DFT results

With Boltzmann equation in r2SCAN, we obtain for perovskite LuGaO3 (Pnma) (temperature: 300) a mean lattice thermal conductivity in r2SCAN at 300 K of 6.29 W/(m K), a lattice thermal conductivity in its worst direction at 300 K by the Boltzmann equation in r2SCAN of 6.01 W/(m K), a ratio of the best direction's lattice thermal conductivity to the worst's at 300 K by the Boltzmann equation in r2SCAN of 1.10, a mean width of the phonons, as a share of their frequency, at 300 K by the Boltzmann equation in r2SCAN of 2.33 % and a share of the lattice thermal conductivity that is tunnelling between modes at 300 K by the Boltzmann equation in r2SCAN of 8.21 %.
Calculations on Ba2ZnTeO6 (C2/m, #12) (temperature: 300) with Boltzmann equation in r2SCAN yield a mean lattice thermal conductivity in r2SCAN at 300 K of 1.3 W/(m K), a lattice thermal conductivity in its worst direction at 300 K by the Boltzmann equation in r2SCAN of 1.16 W/(m K), a ratio of the best direction's lattice thermal conductivity to the worst's at 300 K by the Boltzmann equation in r2SCAN of 1.23, a mean width of the phonons, as a share of their frequency, at 300 K by the Boltzmann equation in r2SCAN of 5.28 % and a share of the lattice thermal conductivity that is tunnelling between modes at 300 K by the Boltzmann equation in r2SCAN of 32.51 %.
Calculations on In5As3S3 (Cm) (temperature: 300) with Boltzmann equation in r2SCAN yield a mean lattice thermal conductivity in r2SCAN at 300 K of 6.65 W/(m K), a lattice thermal conductivity in its worst direction at 300 K by the Boltzmann equation in r2SCAN of 5.72 W/(m K), a ratio of the best direction's lattice thermal conductivity to the worst's at 300 K by the Boltzmann equation in r2SCAN of 1.27, a mean width of the phonons, as a share of their frequency, at 300 K by the Boltzmann equation in r2SCAN of 1.28 % and a share of the lattice thermal conductivity that is tunnelling between modes at 300 K by the Boltzmann equation in r2SCAN of 1.12 %.
With Boltzmann equation in r2SCAN, we obtain for Zn3BeS4 (I-42m, #121) (temperature: 300) a mean lattice thermal conductivity in r2SCAN at 300 K of 19.0 W/(m K), a lattice thermal conductivity in its worst direction at 300 K by the Boltzmann equation in r2SCAN of 18.58 W/(m K), a ratio of the best direction's lattice thermal conductivity to the worst's at 300 K by the Boltzmann equation in r2SCAN of 1.06, a mean width of the phonons, as a share of their frequency, at 300 K by the Boltzmann equation in r2SCAN of 0.75 % and a share of the lattice thermal conductivity that is tunnelling between modes at 300 K by the Boltzmann equation in r2SCAN of 0.55 %.
Calculations on NaVO2F2 (P2/c, #13) (temperature: 300) with Boltzmann equation in r2SCAN yield a mean lattice thermal conductivity in r2SCAN at 300 K of 1.9 W/(m K), a lattice thermal conductivity in its worst direction at 300 K by the Boltzmann equation in r2SCAN of 1.33 W/(m K), a ratio of the best direction's lattice thermal conductivity to the worst's at 300 K by the Boltzmann equation in r2SCAN of 2.10, a mean width of the phonons, as a share of their frequency, at 300 K by the Boltzmann equation in r2SCAN of 4.40 % and a share of the lattice thermal conductivity that is tunnelling between modes at 300 K by the Boltzmann equation in r2SCAN of 25.00 %.
With Boltzmann equation in r2SCAN, we obtain for CuHg2AlTe4 (I-4, #82) (temperature: 300) a mean lattice thermal conductivity in r2SCAN at 300 K of 1.18 W/(m K), a lattice thermal conductivity in its worst direction at 300 K by the Boltzmann equation in r2SCAN of 1.15 W/(m K), a ratio of the best direction's lattice thermal conductivity to the worst's at 300 K by the Boltzmann equation in r2SCAN of 1.10, a mean width of the phonons, as a share of their frequency, at 300 K by the Boltzmann equation in r2SCAN of 4.16 % and a share of the lattice thermal conductivity that is tunnelling between modes at 300 K by the Boltzmann equation in r2SCAN of 5.64 %.
With Boltzmann equation in r2SCAN, we obtain for HgCd4Te5 (I-4) (temperature: 300) a mean lattice thermal conductivity in r2SCAN at 300 K of 1.56 W/(m K), a lattice thermal conductivity in its worst direction at 300 K by the Boltzmann equation in r2SCAN of 1.40 W/(m K), a ratio of the best direction's lattice thermal conductivity to the worst's at 300 K by the Boltzmann equation in r2SCAN of 1.17, a mean width of the phonons, as a share of their frequency, at 300 K by the Boltzmann equation in r2SCAN of 4.09 % and a share of the lattice thermal conductivity that is tunnelling between modes at 300 K by the Boltzmann equation in r2SCAN of 6.85 %.
With Boltzmann equation in r2SCAN, we obtain for BaCaMgP2 (P3m1, #156) (temperature: 300) a mean lattice thermal conductivity in r2SCAN at 300 K of 2.73 W/(m K), a lattice thermal conductivity in its worst direction at 300 K by the Boltzmann equation in r2SCAN of 2.51 W/(m K), a ratio of the best direction's lattice thermal conductivity to the worst's at 300 K by the Boltzmann equation in r2SCAN of 1.13, a mean width of the phonons, as a share of their frequency, at 300 K by the Boltzmann equation in r2SCAN of 2.62 % and a share of the lattice thermal conductivity that is tunnelling between modes at 300 K by the Boltzmann equation in r2SCAN of 3.76 %.
Calculations on LuMoO4 (P2/c, #13) (temperature: 300) with Boltzmann equation in r2SCAN (remark: without scattering by spins) yield a mean lattice thermal conductivity in r2SCAN at 300 K of 6.13 W/(m K), a lattice thermal conductivity in its worst direction at 300 K by the Boltzmann equation in r2SCAN of 4.92 W/(m K) and a ratio of the best direction's lattice thermal conductivity to the worst's at 300 K by the Boltzmann equation in r2SCAN of 1.44.
Calculations on ScGaO3 (C2/m, #12) (temperature: 300) with Boltzmann equation in r2SCAN yield a mean lattice thermal conductivity in r2SCAN at 300 K of 21.99 W/(m K), a lattice thermal conductivity in its worst direction at 300 K by the Boltzmann equation in r2SCAN of 15.37 W/(m K), a ratio of the best direction's lattice thermal conductivity to the worst's at 300 K by the Boltzmann equation in r2SCAN of 2.09, a mean width of the phonons, as a share of their frequency, at 300 K by the Boltzmann equation in r2SCAN of 0.99 % and a share of the lattice thermal conductivity that is tunnelling between modes at 300 K by the Boltzmann equation in r2SCAN of 1.33 %.
With Boltzmann equation in r2SCAN, we obtain for Sc3AuO (Imma) (temperature: 300) (remark: without scattering by electrons; metallic, and in good metals electrons carry most of the heat; the lattice part leaves out scattering by electrons, so may be too high) a mean lattice thermal conductivity in r2SCAN at 300 K of 5.31 W/(m K), a lattice thermal conductivity in its worst direction at 300 K by the Boltzmann equation in r2SCAN of 4.81 W/(m K) and a ratio of the best direction's lattice thermal conductivity to the worst's at 300 K by the Boltzmann equation in r2SCAN of 1.17.
With Boltzmann equation in r2SCAN, we obtain for Zn2SnGeN4 (Pc, #7) (temperature: 300) a mean lattice thermal conductivity in r2SCAN at 300 K of 43.55 W/(m K), a lattice thermal conductivity in its worst direction at 300 K by the Boltzmann equation in r2SCAN of 41.08 W/(m K), a ratio of the best direction's lattice thermal conductivity to the worst's at 300 K by the Boltzmann equation in r2SCAN of 1.16, a mean width of the phonons, as a share of their frequency, at 300 K by the Boltzmann equation in r2SCAN of 0.69 % and a share of the lattice thermal conductivity that is tunnelling between modes at 300 K by the Boltzmann equation in r2SCAN of 0.39 %.